When the (100) surface of Ca2MgPt2 (space group Immm) (6.4 Å film) is calculated with PBEsol, the surface energy is 1.1 J/m².